DFT results

formula	symmetry	system	method	defect formation energy [eV]
Mg2InTaO6	#146	neutral point defect V(Ta), Ta-rich regime	DFT (r2SCAN)	16.1
BaScO3	#221	neutral point defect V(O), O-rich regime	DFT (r2SCAN)	-0.5